Computed values

With HSE06 on r2SCAN geometries, we obtain for a Zn atom (bonded to 4 O; 3.83 Å from the defect) at an O vacancy holding one H (charge -1; as H on metal; the missing O was bonded to 2 Ga and 1 Zn; nearest metals Ga at 1.6 Å, Zn at 1.7 Å, Ga at 2.1 Å, Ga at 3.1 Å and Zn at 3.5 Å) in a-InGaZnO4 model prepared by cooling at 3 K/ps (remark: such values missed their lab check; a learned potential made the glass; it may ionize in a larger cell; metals trap two of the electrons, and in HSE06 such forms are almost never as stable as charge +1) a zinc-67 quadrupolar coupling C_Q of 36.6 MHz.